DFT results

Crystal, System, Functional, Minimum Ru-Al distance from the solute [angstrom], Minimum Ru-Ni distance from the solute [angstrom], Bader charge of the Ru solute [e], Ru solute Voronoi volume [Å^3]
Ni-site Ru at the [1-10] symmetric tilt Σ3 (112) grain boundary in CsCl-type NiAl, "most stable site, one solute atom per 0.80 nm²", r2SCAN, 2.50, 2.89, -3.34, 12.6